Crystal & Symmetry & System & Theory & Total magnetic moment per atom [μB/atom] \\
\hline
trigonal NiLaO$_{6}$I & P312 & (11-20)-oriented surface, 7.8 Å film & HSE06 & 0.1 \\